Compound; Symmetry; System; Theory; Remark; Result; experimental value
InGaAlP3; Pm; Ge(Ga) (site 1 of 2), 1 out of 4; r2SCAN meta-GGA; doubtful; "net spin moment of the cell 0.333 μB; largest spin moment on one atom 0.057 μB"; -
L12 FePd3; Pm-3m; Ag substituting for Fe, 1 in 8; HSE06 hybrid DFT; doubtful; net spin moment of the cell 33.17 μB; -
Y2PtAs2; -; (11-20) surface slab, thickness ≈ 8 Å, indices referred to the ordered cell, Ni substituted for the outermost Pt; HSE06 hybrid DFT; -; theoretical band gap 0.37 eV; -
Y2IrIn; P4/mmm; neutral Y(Ir), 32-atom cell, μ_i = μ_i(pure element); r2SCAN-L; doubtful: it includes the strain energy of another functional's geometry; defect formation energy 2.89 eV; -
LaMo11Ir4; P1; middle pair; optB88-vdW; doubtful: it includes the strain energy of another functional's geometry; interaction energy of the pair (negative for attraction) -1.419 eV; -
ordered Ta0.5Nb0.5MoS4; Pmm2; neutral S(i), 24-atom cell, μ_i = μ_i(pure element); PET-OMat-S (machine-learned potential); doubtful: it includes the strain energy of another functional's geometry; defect formation energy 2.36 eV; -
MnV2S6; C2/m; -; HSE06+D3(BJ); doubtful; theoretical band gap 0.00 eV; -
(001)-oriented Hf3TiIn surface; Cmcm; 4.4 Å thick; r2SCAN+SOC; doubtful: it includes the strain energy of another functional's geometry; surface energy 1.64 J/m²; -
ordered Si0.5Ge0.125Sn0.375; Pmm2; neutral Si(Sn) (next to 1 Ge, 2 Si and 1 Sn), 32-atom simulation cell; vdW-DF3-opt1; -; density of states within about 0.4 eV of the Fermi level 0.078 states/eV per atom; -
Zr6GaBi; Pm-3; Ge(Ga), 1 out of 4; GAM; -; density of states within about 0.4 eV of the Fermi level 1.259 states/eV per atom; -
Rb2Tl4TaNbSe8; P-42m; -; r2SCAN meta-GGA; -; theoretical band gap 2.33 eV; -
AuAg3; C2/m; neutral V(Ag) (next to 9 Ag and 3 Au), 36-atom simulation cell; r2SCAN meta-GGA; -; density of states within about 0.4 eV of the Fermi level 0.261 states/eV per atom; -
TeOS; P21/m; -; MACE-MPA-0+D3(BJ) (machine-learned potential); -; volume 20.1 Å³ per atom; -
(100)-oriented BaAu2InBi surface; I-4m2; 9.4 Å thick; r2SCAN+D3(BJ)-ATM+SOC; -; theoretical band gap 0.00 eV; -
Sc2BiS; R-3m; (11-20) surface, 7.6 Å film; HISS; -; density of states within about 0.2 eV of the Fermi level 0.404 states/eV per atom; -
In4FeRu3Ga4; Imm2; -; DFT (PBEsol); -; mean distance from Fe to its 14 nearest neighbours 2.922 Å; -
La2AsBr2; P-3m1; -; rev-vdW-DF2; -; theoretical band gap 0.00 eV; -
Y4InSe3; I4/mmm; -; HSEsol; -; theoretical band gap 0.00 eV; -
Pt2AuZn3; P4/mmm; -; PET-OMat-S (machine-learned potential); -; bulk modulus 144 GPa; -
tau-manganese aluminum; -; -; r2SCAN meta-GGA; -; "density of states within about 0.4 eV of the Fermi level 0.523 states/eV per atom; spin polarisation near the Fermi level -40.77 %; largest spin moment on one atom 2.849 μB"; MnAl (τ, P4/mmm): ordered moment 1.94 μB (for Mn)
Te4O9; R-3; Se(O) (site 2 of 3), 1 out of 18; vdW-DF3-opt1; -; "theoretical widest gap near the Fermi level 1.646 eV; theoretical gap between filled and empty levels 1.646 eV"; -
HfSnS4; C2/m; Cl substituting for S (next to 2 Hf and 1 Sn), 1 in 24; r2SCAN+D3(BJ); -; substitution energy -1.11 eV; -
InAl4BP6; Cm; -; HSE06 hybrid DFT; -; energy of formation -0.45 eV per atom; -
YAlSn2; P4/mmm; -; TPSS; -; density of states within about 0.4 eV of the Fermi level 0.466 states/eV per atom; -